DFT results

| crystal | case | method | remark | initial-state O 1s core-level shift (CLS) from the mean O binding energy in the defect-free film [eV] | ΔE$_{B}$(O 1s, initial state) with respect to the same site in the defect-free cell [eV] |
|---|---|---|---|---|---|
| amorphous InGaZnO$_{4}$ quenched at 270 K/ps | O atom (bonded to 2 In, 1 Ga and 1 Zn; 3.77 Å from the defect) at an O vacancy (charge +2; the missing O was bonded to 1 In, 1 Ga and 1 Zn; nearest metals Ga at 1.7 Å, Zn at 2.4 Å, In at 2.9 Å, Zn at 3.1 Å and In at 3.6 Å) | r²SCAN | not checked against measurements; a learned potential made the glass; the structure isn't a minimum in HSE06; without the cell's charged background, about 0.2 eV higher per unit of positive charge; with the core hole its sign may differ | 0.09 | 0.01 |
| amorphous In-Ga oxide (In:Ga = 1:1) | O atom (bonded to 2 In and 1 Ga; 2.84 Å from the defect) at an O vacancy holding two H (charge +2; as one H on metal and a hydroxyl; the missing O was bonded to 1 In and 2 Ga; nearest metals Ga at 1.8 Å, Ga at 1.9 Å, In at 2.4 Å, Ga at 3.4 Å and In at 3.8 Å) | r²SCAN | not checked against measurements; a learned potential made the glass; without the cell's charged background, about 0.2 eV higher per unit of positive charge; with the core hole its sign may differ | 0.36 | 0.31 |
| amorphous In-Ga-Zn oxide (In:Ga:Zn = 5:1:3) | O atom (bonded to 3 In; 3.00 Å from the defect) (the higher in shift of 2 such) at an O vacancy (charge 0; the missing O was bonded to 3 In and 1 Zn; nearest metals Zn at 1.6 Å, In at 2.0 Å, In at 2.2 Å, In at 2.4 Å and In at 3.6 Å) | r²SCAN | not checked against measurements; a learned potential made the glass; it may ionize in a larger cell; with the core hole its sign may differ | -0.30 | 0.09 |
| a-Ga$_{2}$O$_{3}$ | O atom (bonded to 3 Ga; 3.28 Å from the defect) at interstitial H (charge -1; as a hydroxyl; nearest metals Ga at 2.4 Å, Ga at 2.6 Å, Ga at 2.7 Å, Ga at 2.8 Å and Ga at 2.9 Å) | r²SCAN | not checked against measurements; a learned potential made the glass; metals trap two of the electrons, and in HSE06 such forms are almost never as stable as charge +1; includes a lasting rearrangement of the glass; without the cell's charged background, about 0.2 eV higher per unit of positive charge; with the core hole its sign may differ | 0.03 | -0.35 |